crystal, space group, case, functional, remark, surface energy [J/m²]
Mn3Pt (3 1 1), "Pm-3m, no. 221", slab thickness = 6.5 Å, BEEF-vdW, doubtful: it includes the strain energy of another functional's geometry, 1.74